First-principles data

Crystal	Space group	Case	Theory	Remark	Result	expt.
dicalcium diarsenate	No. 74	-	r²SCAN, without spin-orbit coupling, over all directions	-	me* 0.35 m_0	-
CaB2	P6/mmm	-	DFT (r2SCAN)	-	formation energy per atom -0.2 eV per atom	-
GaSbSe	No. 62	-	r²SCAN+rVV10	-	shear modulus μ 24 GPa; modulus of elasticity 58 GPa	-
γ-TiCu	-	(1 0 2)-oriented surface	DFT (r2SCAN)	-	surface energy per unit area 2.1 J m-2	-
GaGeSe	No. 166	-	r²SCAN+D4	-	calculated Kane energy at the minimum direct band gap 2.86 eV	-
magnesium aluminium oxide spinel	-	temperature: 300	Boltzmann equation in r²SCAN	-	average lattice thermal conductivity at 300 K (r2SCAN) 35.8 W/(m·K); lowest directional κL at 300 K (r2SCAN, phonon BTE) 35.79 W/(m·K); ratio of largest to smallest principal lattice thermal conductivity at 300 K from the phonon Boltzmann equation at the r²SCAN level 1.00; mean phonon Γ/ω at 300 K (r2SCAN BTE) 0.77 %; off-diagonal fraction κOD/κL at 300 K (BTE, r2SCAN) 3.38 %	thermal conductivity 0.15 W/(cm K) (spinel, single crystal, 298 K)
Y3Ta3OsIr4PtSb6	Pmm2	(101) surface	DFT (r2SCAN)	may be polar	surface energy per unit area 1.6 J m-2	-
RbRhTe2	No. 164	-	full matrix elements in PBEsol, on HSE06's bands	-	electron mobility calculated with full electron–phonon matrix elements 470 cm2/V·s	-